DFT results

r2SCAN molecular dynamics run on clean Si(100)-p(2×2) buckled-dimer surface after addition of 10.2 Br atoms per nm², recoil ejection of Br from the surface, kick along the outward normal to the Br atom, which has 1 Br-Si bond to the surface and is outermost, 1.18 nm² cell at 0 K, one trajectory after a recoil of 3.014 eV, the departing fragment being the kicked atoms with any ligands that hung on them, less any that have broken away finished: E⊥ of the departing fragment at 21.94 fs = 2.48 eV, E⊥ of the departing fragment at 41.2 fs = 1.72 eV, E⊥ of the departing fragment at 72.99 fs = 0.84 eV, E⊥ of the departing fragment at 112.74 fs = 0.35 eV, E⊥ of the departing fragment at 220.06 fs = 0.21 eV, E⊥ of the departing fragment at 295.57 fs = 0.15 eV
r2SCAN molecular dynamics run on initially bare Al(111), then modified (added Cl: 4.8 per nm²), recoil ejection of AlCl from the surface, kick along the outward normal to the group fragment of 1 Al and 1 Cl as a whole, which has 3 Al-Cl bonds to the surface and whose Al lies 2.08 Å below the highest atom, 0.83 nm² cell at 0 K, one trajectory after a recoil of 6.75 eV, the departing fragment being the kicked atoms with any ligands that hung on them, less any that have broken away finished: E⊥ of the departing fragment at 12.98 fs = 5.45 eV, E⊥ of the departing fragment at 25.93 fs = 3.27 eV, E⊥ of the departing fragment at 45.68 fs = 0.97 eV, E⊥ of the departing fragment at 207.19 fs = 2.39 eV, E⊥ of the departing fragment at 225.35 fs = 1.36 eV, E⊥ of the departing fragment at 275.06 fs = 0.28 eV
r2SCAN molecular dynamics run on monoclinic ZrO₂ (1̄11) slab, initially bare and then modified by exchanging O for 2 F (10.5 per nm²), recoil ejection of ZrF from the surface, E_kick = 19.78 eV away from the surface along its normal, on ZrF as a whole incl. bridging ligands, single run, 3 Zr-O, 4 Zr-F and 1 F-Zr anchoring bonds, Zr 4.33 Å below the topmost atom, 1.33 nm² cell, 0 K, fragment tracked as kicked atoms with attached ligands, dissociated ones removed (remark: may be off, as the trajectory didn't conserve energy well) finished: E⊥ of the departing fragment at 84.69 fs = 5.82 eV, E⊥ of the departing fragment at 101.42 fs = 3.88 eV, E⊥ of the departing fragment at 123.56 fs = 1.62 eV, E⊥ of the departing fragment at 160.08 fs = 0.93 eV, E⊥ of the departing fragment at 193.18 fs = 1.39 eV, E⊥ of the departing fragment at 231.7 fs = 0.75 eV